am-InGaZnO4, O atom (bonded to 1 In and 2 Ga; 3.53 Å from the defect) at an O vacancy (charge 0; the missing O was bonded to 1 In and 2 Ga; nearest metals Ga at 1.6 Å, Ga at 1.8 Å, In at 2.3 Å, Zn at 2.9 Å and Zn at 3.0 Å) by r2SCAN meta-GGA (remark: such values missed their lab check; a learned potential made the glass) -> ¹⁷O QCC (C_Q) 5.60 MHz, EFG tensor asymmetry 0.14
α-cristobalite SiO2(101) with single silanols (one OH per surface Si) at 4.9 per nm², reaction O-AlEt2* + H2O + H2O → O-AlEt(OH)* + C2H6 + H2O (co-reactant's ligand exchange; following O-H* + AlEt3 → O-AlEt2* + C2H6; the grafted Al is bonded to one O and one OH of the surface), 1.63 nm² surface cell by rev-vdW-DF2//r2SCAN+rVV10 (remark: r2SCAN+rVV10 missed its lab check on barriers) -> activation energy from the adsorbed state 0.64 eV, ΔE‡ measured from the infinitely separated reactants -0.79 eV, reverse barrier from the adsorbed products 2.22 eV, energetic span δE, max(Ej − Ei) with state j after state i, desorption included 1.12 eV
the reaction Ru(cyclo[CH2CHCHCHCHCH])(PhEt)* → Ru(PhEt)* + cyclo[CH2CHCHCHCHCH]* on Ru(0001), PhEt: ethylbenzene by harmonic transition-state theory on rev-vdW-DF2 (remark: this method missed its lab check on barriers; the saddle has no imaginary mode on a rigid slab; the barrier may be far too high, as the path may not begin at the reactant's lowest pose; DFT didn't follow the whole path) -> base-10 logarithm of the forward reaction rate constant in s⁻¹ at 200 °C 2.0, base-10 logarithm of the forward reaction rate constant in s⁻¹ at 300 °C 3.9, base-10 logarithm of the forward reaction rate constant in s⁻¹ at 400 °C 5.3, log10 of the reverse rate coefficient in s⁻¹ per surface site at 300 °C, for unit coverages of the reacting species -3.0
monoclinic HfO2 [P21/c, #14], vacancy-zirconium pair (VO–ZrHf), oxygen site having 3 hafnium neighbours, mean distance 2.08 Å, excess of spin-up over spin-down worth 1 μB at charge +1 and 0 μB at charge 0, charge 0 relaxed to a metastable form by DD-r2SCAN (remark: the host also self-traps holes; such values missed their lab check) -> classical (Franck-Condon) emission energy for radiative hole capture at charge 0 3.55 eV, Franck-Condon photoionization energy for hole release from charge +1 5.60 eV